1. FeNiP(211) slab (space group P4/nmm): r2SCAN E_vac − EF 4.8 eV
2. HgCdZn(SH)S2Cl (space group P21/m), (001) surface: r2SCAN+rVV10 semilocal ionisation potential IP = E_vac − EV 7.14 eV, semilocal electron affinity χ = E_vac − EC 5.37 eV